Al2Cu (Cmcm, No. 63), (0 1 0) face, d_slab = 5.8 Å / r2SCAN+D3(BJ)-ATM / specific surface energy 1.47 J/m²
In2CS (P3m1, No. 156), (11-20) face, d_slab = 7.6 Å / DFT-PBEsol / specific surface energy 0.84 J/m²